Ca2Ir3Si [R-3m], neutral Ca-site vacancy (VCa), cell size N_atoms = 24
functional: HSE06
near-Fermi-level density of states (DOS, window half-width ≈ 0.4 eV): 0.462 states/eV per atom

NpOSe [P4/nmm]
functional: PBEsol+U
remark: doubtful
near-Fermi-level density of states (DOS, window half-width ≈ 0.4 eV): 0.826 states/eV per atom
spin polarization P close to the Fermi level: 66.11 %

Hf5Te4 [I4/m], Hf-site Y (YHf) (12-fold site), 10% Y substitution
functional: r2SCAN+SOC
near-Fermi-level density of states (DOS, window half-width ≈ 0.4 eV): 0.587 states/eV per atom

Sc4SbS3 [P63/mmc], neutral Sb antisite on the Sc site (SbSc) (next to 3 S and 3 Sb), relative to the pure elements, supercell of 48 atoms
functional: PET-OMAD-S (machine-learned potential)
E_form: 3.50 eV

Ta3WS6Se2 [Imm2], Te substituting for Se, 1 in 4
functional: r2SCAN+D3(BJ)
cell parameter a: 3.324 Å
lattice parameter b: 25.05 Å
lattice constant c: 5.763 Å
average of the 3 shortest interatomic distances from the doping site: 2.772 Å
volumetric strain based on volume per atom: 2.317 %

BeZn2STe2 [P63mc], Cl substituting for S, 1 in 8
functional: r2SCAN
remark: doubtful: the moment doesn't fit the electron count, so bands are partly filled on this k-mesh
theoretical width of the largest electronic gap close to EF: 0.859 eV
theoretical HOMO-LUMO energy gap ΔEHL: 0.000 eV

Ni2AgCuAl6 [P3m1], (11-20) surface, 8.2 Å film
functional: HSE06
remark: doubtful: it includes the strain energy of another functional's geometry
γ_surf: 1.31 J/m²

YPt2Al3 [P-3m1], Zn substituting for Al, 1 in 27
functional: optB88-vdW
remark: doubtful: it includes the strain energy of another functional's geometry
substitution energy: 0.57 eV

Li2NiIn [F-43m], Li-site Zn (ZnLi) (next to 4 Li and 4 Ni), substituted fraction x = 1/16
functional: PBEsol
near-Fermi-level density of states (DOS, window half-width ≈ 0.4 eV): 0.450 states/eV per atom

Cs2PdTeSe [Pmc21]
functional: PBEsol
effective mass of electrons: 0.66 m₀

Cu2Cr3TaS8 [P2/m], Cu-site Co (CoCu), substituted fraction x = 1/4
functional: r2SCAN
remark: not the ground state
near-Fermi-level density of states (DOS, window half-width ≈ 0.4 eV): 0.165 states/eV per atom
spin polarization P close to the Fermi level: -24.12 %
total spin magnetic moment of the cell: 19.99 μB
maximum atom-resolved spin moment: 2.874 μB

BeZn3Se4 [R3m], (11-20) surface, 3.9 Å film
functional: HSE06
EA: 2.86 eV